Simulation summary

When Sn migration by the interstitial mechanism in Ga2O3 (β-phase, charge +2) is calculated with RPA+ on HSE06's orbitals (remark: this method missed its lab check), the migration barrier along [0 1 0] is 1.13 eV.
When F on O's site next to Na on Mg's site in MgO in Fm-3m is calculated with HSE06 hybrid DFT, the E_bind (p-type limit, EF = Ev, positive = bound) is 0.49 eV, the E_bind (EF = Ev + Eg/2, positive = bound) is 0.78 eV, the E_bind (n-type limit, EF = Ec, positive = bound) is 0.78 eV and the E_bind (neutral defects, positive = bound) is 7.04 eV.
When rhombohedral TlTbSe₂ (101̄10) in No. 166 (Se termination above TlTb) is calculated with r²SCAN+rVV10 (remark: 4f levels left out), the average surface stress (fxx + fyy)/2 (positive in tension) is 0.3 N/m.
We ran r2SCAN meta-GGA on a neutral missing sulfur atom (VS) in Nb₂CS MAX phase in No. 194 (S-rich limit) and found that its formation energy before relaxation is 2.88 eV and its ΔM_tot is 0.0 Bohr magnetons.
We ran r²SCAN+rVV10 on tetragonal AgCuCdGeSe₄ (103) in No. 82 (Se termination above Ge and, on the other side, Ag termination above Se) and found that its average surface energy of the two slab faces is 0.51 J/m² and its tensile surface stress averaged over both faces and all in-plane directions is 0.7 N/m.
We ran r2SCAN meta-GGA on a (310) slab of Hägg carbide (Fe₅C₂) (C termination above Fe) and found that its on-site magnetic moment μ of the outermost Fe atoms is 2.63 Bohr magnetons.
We ran DD-RSH-CAM on hydrogen at an interstitial site (Hᵢ) in tetragonal Ga₃AlP₄ in No. 121 and found that its (1+/1-) transition level above the valence band is 1.36 eV and its (1+/1-) transition level below the conduction band is 1.00 eV.
When migration of the aluminum interstitial in 4H-SiC (q=+3) is calculated with RPA+ on r²SCAN's orbitals (remark: this method missed its lab check), the migration energy barrier Em within the (0 0 1) plane is 2.50 eV.
We ran r2SCAN meta-GGA on the (010) surface of Ti6Ge5 in Ibam (ending in half a plane of Ge over Ti) and found that its electron work function is 4.45 eV.
When monoclinic NaBC₆H₃F₅ (102̄) in No. 4 (F termination above H) is calculated with r²SCAN+rVV10, the outward displacement of the outermost F atoms relative to the slab centre is 0.06 Å.
When a nickel dopant on a copper site (NiCu) in orthorhombic BaCu₂Se₂ (Wyckoff site 4c, atomic coordinates 0.08, 0.25, 0.46) is calculated with r²SCAN with HSE06 band edges, the free-to-bound emission linewidth at 300 K (hole capture in charge state -1) is 0.23 eV.
We ran r2SCAN meta-GGA on a neutral missing scandium atom (VSc) in monoclinic Tb₆Er₂YSc₃ in No. 12 (Wyckoff position 4h (0, 0.17, 0.5), in the Sc-rich limit) (remark: Another defect let the crystal relax to a form that is 16 meV per atom lower, so the crystal is unstable at 0 K, and these numbers are for the undistorted form) and found that its formation energy before relaxation is 1.81 eV and its change in total magnetization ΔM (4f moments not counted) is 0.3 Bohr magnetons.